crystal	symmetry	method	reflectance (450 nm) [%]	reflectance (550 nm) [%]	reflectance (633 nm) [%]	reflectance (650 nm) [%]
Ba2Pd3In6	P-62m	DFT-r2SCAN	46	69	65	66
HoNiGe	Pnma	DFT-r2SCAN	40	43	47	48
YAgIn6	Cmmm	DFT-r2SCAN	75	77	78	79
TiZn2Ga	P4/mmm	DFT-r2SCAN	44	50	48	48
Hf3CoAl3Ge2	P-62m	DFT-r2SCAN	49	51	54	55
CaCu4Ag8	I4/mmm	DFT-r2SCAN	56	73	85	86
Nb5Si2P	I4/mcm	DFT-r2SCAN	48	51	53	54
ordered Nb2Ga0.5Al0.5C	P-6m2	DFT-r2SCAN	46	46	46	47
Fe2RuZnN	P4/mmm	DFT-r2SCAN	51	51	55	56
Cu2AuIn4	R-3m	DFT-r2SCAN	81	77	76	77
YRuGe2	P2_1/m	DFT-r2SCAN	44	45	48	49
Ti5NbPt2	P-4m2	DFT-r2SCAN	58	65	66	66
Mg5Rh4Ag	P4/mmm	DFT-r2SCAN	57	63	66	66
Y3Ni2Ir7	R-3m	DFT-r2SCAN	60	64	66	66
Ta2NiIr	I4/mmm	DFT-r2SCAN	58	64	62	61
ScPd14Te	P4/mmm	DFT-r2SCAN	55	57	63	64
Ti4NiC2	Cmcm	DFT-r2SCAN	47	43	45	46
WFe3	P4/mmm	DFT-r2SCAN	53	55	58	58
NiRh2Al3	P4/mmm	DFT-r2SCAN	41	45	50	51
FePt2	Cmcm	DFT-r2SCAN	64	63	64	64
IrPd5Zn6	Cmmm	DFT-r2SCAN	50	53	55	55
Nb2VW8	C2/m	DFT-r2SCAN	54	56	59	59
ThCoSiC	P4/nmm	DFT-r2SCAN	42	37	42	42
TiAlGe	P4/nmm	DFT-r2SCAN	52	50	51	51